crystal  system  functional  result
entrance complex for the NiCl + GeH<sub>3</sub>Cl abstraction channel of the gas-phase NiCl<sub>2</sub> + GeH<sub>3</sub> reaction  2S+1 = 2  ωB97X-D3(BJ)  Ni-Cl distance (bond that the reaction breaks) 2.08 Å; Ni-Cl Mayer bond order (bond that the reaction breaks) 0.96; Ge-Cl distance (bond that the reaction forms) 3.07 Å; Ge-Cl Mayer bond order (bond that the reaction forms) 0.12
transition state of the gas-phase silylation Ni(tmeda)Cl2 + SiHCl3 → Ni(SiCl3)(tmeda)Cl + HCl  triplet path; tmeda: tetramethylethylenediamine  ωB97X-V  Ni-Cl distance (breaking bond) 2.65 Å; Ni-Cl Mayer bond order (breaking bond) 0.37; H-Si distance (breaking bond) 2.01 Å; H-Si Mayer bond order (breaking bond) 0.20; Ni-Si distance (forming bond) 2.53 Å; Ni-Si Mayer bond order (forming bond) 0.66